Computed values

We ran r2SCAN on the W/4H-SiC (0001) interface and found that its interface energy is 2.53 J/m².